We ran PBE+D3 on Zn3STe2 in Cm and found that its theoretical electronic band gap is 0.82 eV.

We ran DFT (PBEsol) on NiGe in P213 and found that its theoretical electronic band gap is 0.00 eV.

When CO6Sn2 in No. 5 is calculated with DFT (PBEsol), the theoretical electronic band gap is 1.22 eV.

When GaIn2P3 in No. 156 is calculated with GW (G0W0@PBE), the theoretical electronic band gap is 1.16 eV.

When CoFeMnNi in No. 25 (biaxially strained by +1.6% in the (001) plane, cell otherwise fixed) is calculated with DFT (PBEsol), the theoretical electronic band gap is 0.00 eV.

We ran DFT (r2SCAN) on Ga2InN3 in No. 156 and found that its theoretical electronic band gap is 0.66 eV.

We ran optB88-vdW on PtSTe in P-6m2 (on the lattice of WSTe) and found that its theoretical electronic band gap is 0.00 eV.

We ran DFT (PBEsol) on AgNiPt2 in No. 166 and found that its theoretical electronic band gap is 0.00 eV.